Computed values

Crystal, Symmetry, Case, Functional, Remark, Result
In₆Ga₂As₇Sb, "Cm, monoclinic", "neutral antisite arsenic on the gallium sublattice (AsGa) (site 2 of 2), supercell size: 48 atoms, reference: pure elements", PBEsol, -, defect formation enthalpy ΔHf 1.60 eV
Hg₂SiTe₄, "I-42m, tetragonal", "(101) surface plane, 16.7-Å-thick slab", HSE06, -, surface energy 0.12 J m-2
RbCaBrI2, P21/m, -, r2SCAN, -, cell volume per atom 42.6 Å³/atom
HfZrMoZn, "F-43m, cubic", "neutral hafnium monovacancy (VHf), supercell size: 32 atoms, reference: pure elements", PBEsol, -, defect formation enthalpy ΔHf 3.50 eV
Mg₅YPt, "Cmcm, orthorhombic", "zinc atom occupying a platinum lattice site (ZnPt), 1 in every 6 substituted", SOGGA11, -, density of states N(E) averaged over approximately EF ± 0.4 eV 0.493 states/eV per atom
Al3Pt2, P-3m1, -, PBEsol, -, cell volume per atom 15.9 Å³/atom
AlB₂ (aluminum diboride), "P6/mmm, hexagonal", "arsenic atom occupying an aluminum lattice site (AsAl), 1 in every 18 substituted", r2SCAN, -, density of states N(E) averaged over approximately EF ± 0.4 eV 0.107 states/eV per atom
Hf₂Zr₂Nb₃N₇, "C2/m, monoclinic", -, HSE12+SOC, -, density of states N(E) averaged over approximately EF ± 0.4 eV 0.275 states/eV per atom
UFe₂Si₂, "I4/mmm, tetragonal", "(100) surface plane, 7.8-Å-thick slab", LDA, doubtful: it includes the strain energy of another functional's geometry, surface energy 2.68 J m-2
Te (tellurium), "Pm-3m, cubic", -, r2SCAN, -, density of states N(E) averaged over approximately EF ± 0.2 eV 0.563 states/eV per atom; mean magnitude of the group velocity on the Fermi surface 15.65 10⁵ m/s
LiCaAs, Pnma, "(001) surface, 7.8 Å film", HSE06, -, valence band maximum below the vacuum level 2.97 eV
BaIrGa₂, "R-3m, rhombohedral", "(11-20) surface plane, 12.8-Å-thick slab", LDA, -, work function 2.86 eV
P₄N₃Cl₁₁, "R3, rhombohedral", "silicon atom occupying a nitrogen lattice site (SiN), 1 in every 6 substituted", PBEsol+D3, -, total spin moment per cell 1 μB; maximum atom-resolved spin moment 0.612 μB
MgVGe, "P4/nmm, tetragonal", "neutral interstitial germanium (Geᵢ), 24-atom simulation cell", PBEsol, -, density of states N(E) averaged over approximately EF ± 0.4 eV 0.390 states/eV per atom
La3Cu, P4/mmm, -, LDA, doubtful: it includes the strain energy of another functional's geometry, formation enthalpy 0.02 eV atom⁻¹
D022 titanium trialuminide, "I4/mmm, tetragonal", "platinum atom occupying an aluminum lattice site (PtAl) (site 2 of 2), 1 in every 27 substituted", PBEsol, -, density of states N(E) averaged over approximately EF ± 0.4 eV 0.535 states/eV per atom
Zr₂MoGe₆, "C222, orthorhombic", "neutral molybdenum monovacancy (VMo), 36-atom simulation cell", rVV10, -, density of states N(E) averaged over approximately EF ± 0.4 eV 0.383 states/eV per atom
ScAg₂Sb, "P4/mmm, tetragonal", "tantalum atom occupying a scandium lattice site (TaSc), 1 in every 8 substituted", r2SCAN+D3(BJ)-ATM+SOC, -, density of states N(E) averaged over approximately EF ± 0.4 eV 0.317 states/eV per atom
Sc₂SeS, "P6₃/mmc, hexagonal", -, PBEsol, -, density of states N(E) averaged over approximately EF ± 0.4 eV 0.375 states/eV per atom
Hg₃Zn₂Te₅, "Imm2, orthorhombic", "(100) surface plane, 8.9-Å-thick slab", PET-OMAD-S (machine-learned potential), -, surface energy 0.20 J m-2
Ag₂AuVS₄, "I-42m, tetragonal", "(100) surface plane, 11.1-Å-thick slab", HSE06, -, valence band maximum below the vacuum level 6.46 eV
Hf3ZrSe5Te3, Cm, -, r2SCAN+D3(BJ), -, calculated occupied-unoccupied gap 0.000 eV
BeSiP2, Pmn21, -, SevenNet-0 (machine-learned potential), -, compression modulus 78 GPa
CrBr₂ (chromium dibromide), "P4₂/mnm, tetragonal", "(001) surface plane, 7.5-Å-thick slab", HSE06, -, CBM depth below vacuum 4.56 eV
NaLiSeO₄, "I-4, tetragonal", "nitrogen atom occupying an oxygen lattice site (NO), 25% N doping", r2SCAN, -, total spin moment per cell 1 μB; maximum atom-resolved spin moment 0.584 μB
KAuSe, "Cmcm, orthorhombic", "magnesium atom occupying a gold lattice site (MgAu), 1 in every 8 substituted", AM05, doubtful: it includes the strain energy of another functional's geometry, substitution energy E_sub -0.28 eV
V₈Cr, "I4/mmm, tetragonal", "(100) surface plane, 17.7-Å-thick slab", r2SCAN, -, density of states N(E) averaged over approximately EF ± 0.2 eV 1.256 states/eV per atom
RuRh₂Pt, "I4/mmm, tetragonal", "(100) surface plane, 7.6-Å-thick slab", PBEsol, -, work function 5.32 eV
YNi₂Al₂, "I4/mmm, tetragonal", "neutral interstitial aluminum (Alᵢ), 30-atom simulation cell", HSE06, -, density of states N(E) averaged over approximately EF ± 0.4 eV 0.499 states/eV per atom
cristobalite-type germania, "P4₁2₁2, tetragonal", "(101) surface plane, 4.1-Å-thick slab", HSE06, -, valence band maximum below the vacuum level 9.55 eV
Mo₄As₅P, "Cm, monoclinic", -, r2SCAN, -, mean P–neighbor distance (4 nearest neighbors) 2.398 Å; mean As–neighbor distance (4 nearest neighbors) 2.503 Å
Pt₂Sn, "I4/mmm, tetragonal", "palladium atom occupying a platinum lattice site (PdPt), 1 in every 16 substituted", vdW-DF2, -, density of states N(E) averaged over approximately EF ± 0.4 eV 0.357 states/eV per atom